DFT results

NaLiWO4 (P4122) | DD-r2SCANH with spin-orbit coupling | excess of the least direct gap over the band gap by DD-r2SCANH 0.00 eV
PbCdHf12Ge4C6 (P-6) | DFT-r2SCAN | calculated band gap 0.00 eV
Ti3InGa2 (Pmma) | DFT-r2SCAN | density 6.61 g/cm³ | energy above competing phases 42 meV/atom | cohesive energy 4.10 eV/atom | states at Fermi level 0.53 per eV per atom
ThCu2Rb2S4 (C2/m), elements: metals | DFT-HSE06 | energy of the cheapest swap of two unlike atoms 2.55 eV